Simulation summary

formula	symmetry	case	functional	remark	result
MnFeCo2Ni4	Pmm2	-	MACE-MPA-0 (machine-learned potential)	-	bulk modulus B_0 180 GPa
Au3Cd2	C2/m	-1% uniaxial strain along [010]	DFT-PBEsol	-	volume 17.9 Å³/atom
Sr2ZrTiO6	Pmm2	at 2 GPa	rigid-ion Morse (force field)	doubtful	volume 13.2 Å³/atom
CrN	I4/mmm	-2.4% uniaxial strain along [110]	PW91	-	calculated electronic band gap 0.00 eV